We ran r2SCAN+rVV10 on trigonal Nd₂O₂(CN₂) (#164) (remark: 4f moments left out) and found that its net moment is 0.00 μB per atom.

When orthorhombic CaRu₂B₂ (#70) is calculated with r2SCAN, the net moment is 0.00 μB per atom.

When PbLuAgS3 (Cmcm) is calculated with rev-vdW-DF2, the net moment is 0.00 μB per atom.

We ran r2SCAN+U on orthorhombic CoAlF₅ (#71) and found that its net moment is 0.00 μB per atom.

When orthorhombic FePdCu (#44) is calculated with r2SCAN, the net moment is 1.15 μB per atom.

When KNi4Sb2 (R-3m) is calculated with r2SCAN+rVV10, the net moment is 0.00 μB per atom.

When tetragonal Cs₂ClF₂ (#140) is calculated with r2SCAN, the net moment is 0.00 μB per atom.

We ran PBE on full-Heusler Ru₂TiSn and found that its net moment is 0.00 μB per atom.